a freestanding (100)-oriented antipolar Pbca Hf0.5Zr0.5O2 thin film with a thickness of 6 cation layers (indexed using lattice parameters 10.0, 5.2 and 5.1 Å, alternating planes of hafnium and zirconium, uptake of 4 H2O per 27 Å² cell on each face) was studied in r2SCAN+rVV10 (remark: not checked against measurements), where its average bond length in cation layer 1 from the surface (averaged over both surfaces) equals 2.131 Å, its average bond length in cation layer 2 from the surface (averaged over both surfaces) equals 2.142 Å and its average bond length in cation layer 3 from the surface (averaged over both surfaces) equals 2.141 Å.

a free-standing HfO2 slab (parent phase: monoclinic P21/c, orientation: (-111), cation layers: 5) (double-sided H2O adsorption, 6 per side per 44 Å² cell) was studied in r2SCAN+rVV10 (remark: not checked against measurements), where its average bond length in cation layer 1 from the surface (averaged over both surfaces) equals 2.132 Å, its average bond length in cation layer 2 from the surface (averaged over both surfaces) equals 2.124 Å and its average bond length in cation layer 3 from the surface (averaged over both surfaces) equals 2.125 Å.

a vacuum-separated ZrO2 (011) slab containing 3 cation planes and constructed from the non-centrosymmetric orthorhombic structure (space group Pca2_1) (bulk polarization along c, pristine surfaces, named by the polarization of the unrelaxed slab) was studied in r2SCAN+rVV10 (remark: not checked against measurements; the film left that phase as it relaxed, and what it became depends on the search), where its mean cation–anion bond length in cation layer 1 (numbered from the positively polarized face) equals 2.061 Å, its mean cation–anion bond length in cation layer 2 (numbered from the positively polarized face) equals 2.114 Å and its mean cation–anion bond length in cation layer 3 (numbered from the positively polarized face) equals 2.064 Å.